{"formula": "hexagonal B6 Mg1 Sc1 Ti1", "sg": "P6/mmm, hexagonal", "xc": "r²SCAN", "magnetization M [μB per atom]": 0.00}